Calculated properties

## WSi2 [I4/mmm]
PBEsol + defect scattering theory results
remark: not checked against measurements; only the initial slope, as a whole at.% may add far less
residual resistivity per at.% excess Si in the dilute limit, with W vacancies as the compensating defect: 108 μΩ cm

## YSi [#63]
PBEsol + defect scattering theory results
remark: not checked against measurements; this defect holds the excess only above a site fraction of about 2e-15 at 400 °C
Δρ_0/Δc for excess Si incorporated as off-centre Si_Y, c in at.%, c → 0: 46.8 μΩ cm

## Rh2Si [Pnma]
PBEsol + defect scattering theory results
remark: not checked against measurements; this defect holds the excess only above a site fraction of about 2e-08 at 400 °C
residual resistivity per at.% excess Si in the dilute limit, with Si_Rh antisites at the 4c Rh site having Si as nearest neighbor at 2.47 Å: 54.4 μΩ cm

## TiSi [#62]
RPBE + defect scattering theory results
remark: not checked against measurements; this defect holds the excess only below a site fraction of about 2e-07 at 400 °C; only the initial slope, as a whole at.% may add far less
residual resistivity per at.% excess Si in the dilute limit, with Ti vacancies as the compensating defect: 218 μΩ cm

## LuSi [#63]
r2SCAN + defect scattering theory results
remark: not checked against measurements; this defect holds the excess only below a site fraction of about 1e-10 at 400 °C
residual resistivity per at.% excess Si in the dilute limit, with Lu vacancies as the compensating defect: 87.0 μΩ cm

## NiSi [#62]
r2SCAN + defect scattering theory results
remark: not checked against measurements; this defect holds the excess only below a site fraction of about 1e-02 at 400 °C
residual resistivity per at.% excess Si in the dilute limit, with Ni vacancies as the compensating defect: 22.4 μΩ cm

## PdSi [Pnma]
RPBE + defect scattering theory results
remark: not checked against measurements; this defect holds the excess only above a site fraction of about 5e-03 at 400 °C
dilute-limit residual resistivity increase per at.% of excess Si, off-stoichiometry accommodated by Si antisites on the Pd sublattice: 33.8 μΩ cm

## ZrSi2 [Cmcm]
PBEsol + defect scattering theory results
remark: not checked against measurements
residual resistivity per at.% excess Si in the dilute limit, with Zr vacancies as the compensating defect: 65.1 μΩ cm